{"formula": "W2Mo3", "sg": "I4/mmm", "xc": "DFT (r2SCAN)", "surface energy for the energetically favored orientation and termination [J m-2]": 3.05, "Φ (lowest-energy face, lowest-energy termination) [eV]": 4.57}
{"formula": "tetragonal Zn₂Cu₂Li", "sg": "I4/mmm", "xc": "DFT (r2SCAN)", "atomic volume [Å^3/atom]": 12.8}